First-principles data

| Formula | Space group | Case | Theory | Remark | Result |
|---|---|---|---|---|---|
| La-Y-Pt compound La2YPt2 | No. 127 | neutral La interstitial, 30 atoms per supercell | vdW-DF-C09 | - | density of electronic states g(E) within roughly 0.4 eV on either side of the Fermi level 0.912 states/eV per atom |
| beryllium cadmium selenide (BeCd4Se5) | No. 82 | - | DFT (PBEsol) | - | CBM effective mass 0.09 m₀ |
| Zr-Nb-Rh compound Zr2NbRh | No. 123 | substitutional Ni impurity at the Rh site, substitution level 1/8 | DFT (PBEsol) | - | substitution energy E_sub 0.89 eV |
| Ti-W compound TiW2 | No. 227 | substitutional vanadium impurity at the Ti site, substitution level 1/8 | SCAN | doubtful: it includes the strain energy of another functional's geometry | substitution energy E_sub 1.09 eV |
| CaTi2N3 | Immm | - | PET-OMat-S (machine-learned potential) | - | volume per atom 12.1 Å³ per atom |
| SrMoF6 | I4/m | (110) surface, 8.7 Å film | DFT (PBEsol) | - | workfunction 4.88 eV |
| iridium tin selenide (IrSnSe) | No. 14 | substitutional In impurity at the Sn site, substitution level 1/12 | LAK | - | calculated largest Eg near the Fermi energy 0.590 eV; calculated highest occupied to lowest unoccupied eigenvalue gap 0.000 eV |
| Sr2Cu4GeP3 | No. 115 | substitutional Sb impurity at the P site (4-fold site), substitution level 1/12 | r2SCAN+D3(BJ)-ATM | - | substitution energy E_sub 0.39 eV |